Computed values

Crystal; System; Theory; Remark; C_Q(¹⁷O) [MHz]
non-crystalline InGaZnO4 formed by cooling at 3 kelvin per picosecond; "O atom (bonded to 2 In and 1 Ga; 2.90 Å from the defect) at interstitial H (charge +1; as a hydroxyl; nearest metals Zn at 2.3 Å, In at 2.7 Å, In at 2.7 Å, In at 2.8 Å and Zn at 3.0 Å)"; HSE06 on r2SCAN geometries; "such values missed their lab check; a learned potential made the glass"; 4.94